## Zn5Se2Te3 (Imm2), neutral Li interstitial, 30-atom cell, from the pure elements
HSE results
remark: doubtful: it includes the strain energy of another functional's geometry
formation energy: 0.91 eV

## Ag4Cl2IBr (I-4)
AM05 results
remark: doubtful: it includes the strain energy of another functional's geometry
mixing energy relative to Ag2ClBr and Ag2ClI in the I-42d structure: 0.344 meV/atom

## Al3Co2RhHf3 (P-62m)
r2SCAN+rVV10 results
atomic volume: 15.6 Å³/atom

## CdTe (Pbca), (0 1 0) surface, 13.8 Å slab
HISS+SOC results
IP: 5.83 eV
experimental value: CdTe (F-43m): ionisation energy 5.72 eV

## Sc2C (P-3m1), (11-20) surface, 8.2 Å slab
GGA-PBEsol results
γ_surf: 1.73 J/m²

## La5Si3O (Fmmm), point defect Ga(Si) (9-fold site), 1 out of 12
r2SCAN+SOC results
remark: doubtful: it includes the strain energy of another functional's geometry
substitution energy: 0.36 eV

## RuHfSb (F-43m)
HSE results
near-Fermi-level density of states (DOS, window half-width ≈ 0.2 eV): 0.946 states/eV per atom
⟨vF⟩: 3.758 10⁵ m/s

## SnTi2 (Cmcm), (0 0 1) surface, 8.9 Å slab
HSE results
electron work function: 4.22 eV

## Ga3Zn6Sr2 (P-62m), (10-10) surface, 13.3 Å slab
GGA-PBEsol results
γ_surf: 0.78 J/m²

## PtMgSi (Pnma), point defect Al(Si), 1 out of 16
r2SCAN+D3(BJ)+SOC results
remark: doubtful: it includes the strain energy of another functional's geometry
substitution energy: -0.31 eV

## MnCoCa3O6 (R-3c)
mBJ results
total magnetic moment per atom: 0.55 μB/atom

## Zn4Pt2Sr (P4_2/mnm), (0 0 1) surface, 10.3 Å slab
r²SCAN results
remark: doubtful
electron work function: 3.77 eV

## AlCoNb (Pnma), (0 1 0) surface, 3.9 Å slab
r²SCAN results
near-Fermi-level density of states (DOS, window half-width ≈ 0.2 eV): 0.787 states/eV per atom

## WTa2Ge6 (C222)
r²SCAN results
lattice constant a: 4.912 angstrom
unit-cell parameter b: 8.585 angstrom
unit-cell parameter c: 6.705 angstrom

## Ga6Cu8Ni (R-3), (0001) surface, 9.9 Å slab
r²SCAN results
mean nearest-neighbour (NN) spacing: 2.405 angstrom
distance between the top and bottom atomic planes of the slab: 7.681 angstrom
smallest interatomic separation: 2.355 angstrom

## LaRh2P2 (P4/nmm), neutral La vacancy, 40-atom cell
rev-vdW-DF2 results
near-Fermi-level density of states (DOS, window half-width ≈ 0.4 eV): 0.568 states/eV per atom